Simulation summary

formula	system	functional	remark	result
RhF6 adsorbed on Rh(111) precovered with 7.9 CO per nm²	1.01 nm² cell	r2SCAN+rVV10//rev-vdW-DF2	the same calculation in rev-vdW-DF2 missed its lab check on clean surfaces; the energy of spin polarization is rev-vdW-DF2's; the slab's lower magnetic state isn't used	E_ad (negative = bound) -3.81 eV; adsorption energy difference from the bare surface (positive if weaker) 0.91 eV
H2O_ad on the molybdenum (321) facet already bearing Cp ligands at a surface density of 2.4 nm⁻²	simulation cell of 1.67 nm² in the surface plane	optB88-vdW//rev-vdW-DF2	the same calculation in rev-vdW-DF2 missed its lab check on clean surfaces; the layer has a lower arrangement that the search missed	E_ad (negative = bound) -0.61 eV
O2 adsorbed on Ir(100)	-	optB88-vdW//rev-vdW-DF2	the same calculation in rev-vdW-DF2 missed its lab check	E_ad (negative = bound) -2.02 eV; formation energy referenced to gas-phase H2O and H2 2.75 eV
SiH2I2 on NiSi2(111) with Si termination and an Cl precoverage of 8.7 per nm²	simulation cell of 1.15 nm² in the surface plane	rev-vdW-DF2	this method missed its lab check on clean surfaces; the surface itself rearranges	E_ad (negative = bound) -0.36 eV; adsorption energy difference from the bare surface (positive if weaker) 0.18 eV
Ru(Me-amd)2(CO)2 adsorbed on Ru(10-15) precovered with 5.9 Al per nm²	1.69 nm² cell, Me-amd: N,N'-dimethylacetamidinate	rev-vdW-DF2	this method missed its lab check on clean surfaces	E_ad (negative = bound) -4.16 eV
Al(C2H5)2(acac) adsorbed on Al/Cu-terminated θ-CuAl2(101)	acac: acetylacetonate	r2SCAN+rVV10//rev-vdW-DF2	the same calculation in rev-vdW-DF2 missed its lab check	E_ad (negative = bound) -1.38 eV; ΔE_form (ref. Al(s), CH4(g), H2O(g), H2(g)) 5.76 eV
Mo(CO)6 on GaN(0001) where each top Ga atom carries either OH (three in four) or H2O (one in four)	molecular adsorption, coverage 0.95 nm⁻²	HSE06-D3//r2SCAN+rVV10	not checked against measurements; the slab has an unscreened polarization field; the surface is metastable, as it has a lower form	energy of adsorption, negative when adsorption is favorable -0.45 eV
pyridine adsorbed on bare TiC(100)	coverage 0.82 per nm², intact	r2SCAN+rVV10	this method missed its lab check	energy of adsorption, negative when adsorption is favorable -1.05 eV